Simulation summary

Calculations on the reaction HSCH2CH2SH(g) + e⁻ → HSCHCH2SH⁻(g, weakly bound fragment complex) + H(g) (parent molecule: 1,2-ethanedithiol) with PBE0-D3(BJ)//ωB97X-D3(BJ) (remark: not checked against measurements) yield a thermodynamic energy threshold E_thr at 0 K of 1.47 eV.